hexagonal DyMnO₃ (P6₃cm, No. 185) was studied in r2SCAN+U, where its bulk over shear modulus equals 2.18, its longitudinal sound speed equals 6.20 km/s, its transverse sound speed equals 3.31 km/s, its mean sound speed equals 3.70 km/s, its Debye temperature equals 475 K and its minimum lattice thermal conductivity equals 1.3 W/(m K).

Within r²SCAN, SrLa₂ZnO₅ (strontium lanthanum zinc oxide) (I4/mcm, No. 140) is found to have a bulk over shear modulus of 2.27, a longitudinal sound speed of 5.30 km/s, a transverse sound speed of 2.79 km/s, a mean sound speed of 3.12 km/s, a Debye temperature of 379 K and a minimum lattice thermal conductivity of 1.0 W/(m K).

Zr₂Ti₂GaC₃ (zirconium titanium gallium carbide) (P6₃/mmc, No. 194) was studied in r²SCAN (remark: metallic, and in good metals electrons carry most of the heat), where its bulk over shear modulus equals 1.29, its longitudinal sound speed equals 7.71 km/s, its transverse sound speed equals 4.76 km/s, its mean sound speed equals 5.26 km/s, its Debye temperature equals 656 K and its minimum lattice thermal conductivity equals 1.7 W/(m K).

Sc4PdPt2 (R-3m) was studied in r²SCAN (remark: metallic, and in good metals electrons carry most of the heat), where its bulk over shear modulus equals 2.60, its longitudinal sound speed equals 4.64 km/s, its transverse sound speed equals 2.34 km/s, its mean sound speed equals 2.62 km/s, its Debye temperature equals 290 K and its minimum lattice thermal conductivity equals 0.72 W/(m K).

Within r²SCAN, SrSc₂Pd₃ intermetallic (P4/mmm, No. 123) (remark: metallic, and in good metals electrons carry most of the heat) is found to have a bulk over shear modulus of 2.78, a longitudinal sound speed of 4.21 km/s, a transverse sound speed of 2.08 km/s, a mean sound speed of 2.33 km/s, a Debye temperature of 255 K and a minimum lattice thermal conductivity of 0.63 W/(m K).

BaCu₂ZrS₄ (barium copper zirconium sulfide) (I222, No. 23) was studied in r²SCAN, where its bulk over shear modulus equals 2.84, its longitudinal sound speed equals 3.45 km/s, its transverse sound speed equals 1.69 km/s, its mean sound speed equals 1.89 km/s, its Debye temperature equals 195 K and its minimum lattice thermal conductivity equals 0.45 W/(m K).

Within r2SCAN+rVV10, C₂₀H₁₈I₄N₄O₂ (P-1, No. 2) is found to have a bulk over shear modulus of 2.14, a longitudinal sound speed of 3.52 km/s, a transverse sound speed of 1.89 km/s, a mean sound speed of 2.11 km/s, a Debye temperature of 268 K and a minimum lattice thermal conductivity of 0.74 W/(m K).

Pd₉CuAu₂ intermetallic (P4/mmm, No. 123) was studied in r²SCAN (remark: metallic, and in good metals electrons carry most of the heat), where its bulk over shear modulus equals 3.59, its longitudinal sound speed equals 4.30 km/s, its transverse sound speed equals 1.94 km/s, its mean sound speed equals 2.19 km/s, its Debye temperature equals 264 K and its minimum lattice thermal conductivity equals 0.75 W/(m K).

Within r²SCAN, Sc₄Ru₂PdIn intermetallic (R-3m, No. 166) (remark: metallic, and in good metals electrons carry most of the heat) is found to have a bulk over shear modulus of 2.91, a longitudinal sound speed of 5.11 km/s, a transverse sound speed of 2.48 km/s, a mean sound speed of 2.79 km/s, a Debye temperature of 317 K and a minimum lattice thermal conductivity of 0.82 W/(m K).

BiMgGaS₄ (bismuth magnesium gallium sulfide) (Imma, No. 74) was studied in r²SCAN, where its bulk over shear modulus equals 2.31, its longitudinal sound speed equals 5.00 km/s, its transverse sound speed equals 2.62 km/s, its mean sound speed equals 2.93 km/s, its Debye temperature equals 310 K and its minimum lattice thermal conductivity equals 0.72 W/(m K).

Dy3Zn11 (Immm) was studied in r²SCAN (remark: metallic, and in good metals electrons carry most of the heat), where its bulk over shear modulus equals 1.96, its longitudinal sound speed equals 4.18 km/s, its transverse sound speed equals 2.30 km/s, its mean sound speed equals 2.57 km/s, its Debye temperature equals 296 K and its minimum lattice thermal conductivity equals 0.73 W/(m K).

WCo3 (I4/mmm) was studied in r²SCAN (remark: metallic, and in good metals electrons carry most of the heat), where its bulk over shear modulus equals 1.88, its longitudinal sound speed equals 5.94 km/s, its transverse sound speed equals 3.32 km/s, its mean sound speed equals 3.69 km/s, its Debye temperature equals 487 K and its minimum lattice thermal conductivity equals 1.4 W/(m K).

Ca₂InSn₃ intermetallic (Cmmm, No. 65) was studied in r²SCAN (remark: metallic, and in good metals electrons carry most of the heat), where its bulk over shear modulus equals 1.93, its longitudinal sound speed equals 3.63 km/s, its transverse sound speed equals 2.01 km/s, its mean sound speed equals 2.24 km/s, its Debye temperature equals 222 K and its minimum lattice thermal conductivity equals 0.47 W/(m K).

V₂MoRh₉ intermetallic (R3m, No. 160) was studied in r²SCAN (remark: metallic, and in good metals electrons carry most of the heat), where its bulk over shear modulus equals 1.91, its longitudinal sound speed equals 6.50 km/s, its transverse sound speed equals 3.61 km/s, its mean sound speed equals 4.02 km/s, its Debye temperature equals 501 K and its minimum lattice thermal conductivity equals 1.3 W/(m K).

Within r²SCAN, W₆AlGe (tungsten aluminum germanide) (Pm-3, No. 200) (remark: metallic, and in good metals electrons carry most of the heat) is found to have a bulk over shear modulus of 1.85, a longitudinal sound speed of 5.40 km/s, a transverse sound speed of 3.03 km/s, a mean sound speed of 3.37 km/s, a Debye temperature of 404 K and a minimum lattice thermal conductivity of 1.0 W/(m K).

Within r2SCAN+rVV10, Ba₂MgSe₃ (barium magnesium selenide) (Pnma, No. 62) is found to have a bulk over shear modulus of 1.75, a longitudinal sound speed of 3.88 km/s, a transverse sound speed of 2.21 km/s, a mean sound speed of 2.45 km/s, a Debye temperature of 234 K and a minimum lattice thermal conductivity of 0.47 W/(m K).

Within r2SCAN+U+rVV10, Cs₅FeO₄ (cesium iron oxide) (P2₁/c, No. 14) is found to have a bulk over shear modulus of 2.55, a longitudinal sound speed of 2.87 km/s, a transverse sound speed of 1.46 km/s, a mean sound speed of 1.63 km/s, a Debye temperature of 166 K and a minimum lattice thermal conductivity of 0.37 W/(m K).

Ni₂InAs (nickel indium arsenide) (Pbcm, No. 57) was studied in r²SCAN (remark: metallic, and in good metals electrons carry most of the heat), where its bulk over shear modulus equals 3.04, its longitudinal sound speed equals 4.76 km/s, its transverse sound speed equals 2.28 km/s, its mean sound speed equals 2.56 km/s, its Debye temperature equals 306 K and its minimum lattice thermal conductivity equals 0.84 W/(m K).

SrNiF₆ (strontium nickel fluoride) (R-3, No. 148) was studied in r2SCAN+U, where its bulk over shear modulus equals 2.80, its longitudinal sound speed equals 3.28 km/s, its transverse sound speed equals 1.61 km/s, its mean sound speed equals 1.81 km/s, its Debye temperature equals 227 K and its minimum lattice thermal conductivity equals 0.64 W/(m K).

Within r²SCAN, Zr2IrIn (P4/mmm) (remark: metallic, and in good metals electrons carry most of the heat) is found to have a bulk over shear modulus of 1.91, a longitudinal sound speed of 4.63 km/s, a transverse sound speed of 2.57 km/s, a mean sound speed of 2.86 km/s, a Debye temperature of 315 K and a minimum lattice thermal conductivity of 0.74 W/(m K).

Within r²SCAN, Cr3S4-type FeTi₂S₄ (C2/m, No. 12) is found to have a bulk over shear modulus of 1.43, a longitudinal sound speed of 5.95 km/s, a transverse sound speed of 3.58 km/s, a mean sound speed of 3.96 km/s, a Debye temperature of 459 K and a minimum lattice thermal conductivity of 1.1 W/(m K).

V₂CoRh₆ intermetallic (Fmmm, No. 69) was studied in r²SCAN (remark: metallic, and in good metals electrons carry most of the heat), where its bulk over shear modulus equals 2.19, its longitudinal sound speed equals 6.07 km/s, its transverse sound speed equals 3.23 km/s, its mean sound speed equals 3.61 km/s, its Debye temperature equals 454 K and its minimum lattice thermal conductivity equals 1.2 W/(m K).

Na₂H₂P₂O₆·6H₂O (C2/c, No. 15) was studied in r2SCAN+rVV10, where its bulk over shear modulus equals 2.06, its longitudinal sound speed equals 5.32 km/s, its transverse sound speed equals 2.89 km/s, its mean sound speed equals 3.22 km/s, its Debye temperature equals 463 K and its minimum lattice thermal conductivity equals 1.4 W/(m K).

KCr5Se8 (C2/m) was studied in r²SCAN, where its bulk over shear modulus equals 1.68, its longitudinal sound speed equals 4.26 km/s, its transverse sound speed equals 2.45 km/s, its mean sound speed equals 2.73 km/s, its Debye temperature equals 290 K and its minimum lattice thermal conductivity equals 0.65 W/(m K).

Within r²SCAN, BaNiSi₃ (barium nickel silicide) (Cmcm, No. 63) (remark: metallic, and in good metals electrons carry most of the heat) is found to have a bulk over shear modulus of 1.53, a longitudinal sound speed of 5.44 km/s, a transverse sound speed of 3.22 km/s, a mean sound speed of 3.56 km/s, a Debye temperature of 400 K and a minimum lattice thermal conductivity of 0.94 W/(m K).

Within r²SCAN, Mn₂FeNiN (manganese iron nickel nitride) (P4/mmm, No. 123) (remark: metallic, and in good metals electrons carry most of the heat) is found to have a bulk over shear modulus of 1.75, a longitudinal sound speed of 6.60 km/s, a transverse sound speed of 3.76 km/s, a mean sound speed of 4.18 km/s, a Debye temperature of 550 K and a minimum lattice thermal conductivity of 1.5 W/(m K).

CaHfBi₂ intermetallic (R-3m, No. 166) was studied in r2SCAN+rVV10 (remark: metallic, and in good metals electrons carry most of the heat), where its bulk over shear modulus equals 1.70, its longitudinal sound speed equals 3.33 km/s, its transverse sound speed equals 1.91 km/s, its mean sound speed equals 2.12 km/s, its Debye temperature equals 205 K and its minimum lattice thermal conductivity equals 0.42 W/(m K).

Within r²SCAN, Sr₂InHfO₆ (strontium indium hafnium oxide) (P2₁/c, No. 14) (remark: metallic, and in good metals electrons carry most of the heat) is found to have a bulk over shear modulus of 2.33, a longitudinal sound speed of 5.65 km/s, a transverse sound speed of 2.95 km/s, a mean sound speed of 3.30 km/s, a Debye temperature of 409 K and a minimum lattice thermal conductivity of 1.1 W/(m K).

Within r²SCAN, Ca₆Zn₅Ga intermetallic (Cmmm, No. 65) (remark: metallic, and in good metals electrons carry most of the heat) is found to have a bulk over shear modulus of 1.43, a longitudinal sound speed of 4.48 km/s, a transverse sound speed of 2.69 km/s, a mean sound speed of 2.98 km/s, a Debye temperature of 306 K and a minimum lattice thermal conductivity of 0.65 W/(m K).

Y₂Pt₃AgSn₄ intermetallic (P-4m2, No. 115) was studied in r²SCAN (remark: metallic, and in good metals electrons carry most of the heat), where its bulk over shear modulus equals 5.76, its longitudinal sound speed equals 3.68 km/s, its transverse sound speed equals 1.38 km/s, its mean sound speed equals 1.57 km/s, its Debye temperature equals 167 K and its minimum lattice thermal conductivity equals 0.46 W/(m K).

Within r2SCAN+rVV10, AgZnTe₂ (silver zinc telluride) (I-42d, No. 122) (remark: metallic, and in good metals electrons carry most of the heat) is found to have a bulk over shear modulus of 10.4, a longitudinal sound speed of 3.05 km/s, a transverse sound speed of 0.89 km/s, a mean sound speed of 1.01 km/s, a Debye temperature of 98 K and a minimum lattice thermal conductivity of 0.28 W/(m K).

Within r²SCAN, CrMnAs (P4/nmm) (remark: metallic, and in good metals electrons carry most of the heat) is found to have a bulk over shear modulus of 1.90, a longitudinal sound speed of 4.47 km/s, a transverse sound speed of 2.48 km/s, a mean sound speed of 2.76 km/s, a Debye temperature of 326 K and a minimum lattice thermal conductivity of 0.82 W/(m K).